Within r2SCAN, ordered ZnSe0.75S0.25 in R3m is found to have an energy to give off solid Se of 1.68 eV per Se atom and a mass that the first step gives off as Se of 44.7 %. Within r2SCANh, ordered CuAlSe1.5S0.5 in C2 (species: Se, start: crystal) is found to have an energy to give off solid Se of 1.23 eV per Se atom and a mass that the first step gives off as Se of 31.3 %.